Computed values

Zr<sub>2.25</sub>Rh<sub>0.75</sub>N<sub>4</sub> in Pnma, configurationally random alloy | hybrid DFT (HSE06) | calculated electronic band gap 0.91 eV
Ba5Ta4O15 in P-3m1, interstitial Ba | r2SCAN with HSE06 band edges | (+/0) charge transition level above the VBM 4.52 eV | (+/0) charge transition level below the CBM 0.01 eV
Ba<sub>2</sub>Y<sub>2</sub>O<sub>5</sub> in C2/m, substitutional Zr impurity at the Y site (Zr<sub>Y</sub>) | hybrid DFT (HSE06) | (+/0) charge transition level above the VBM 4.31 eV | (+/0) charge transition level below the CBM 0.04 eV
Al3BC3 in P63cm, C on B's site, site 4b at 1/3 2/3 0.26, in the growth that favours it most | r2SCAN with HSE06 band edges | formation energy at the VBM for charge state +1 -0.22 eV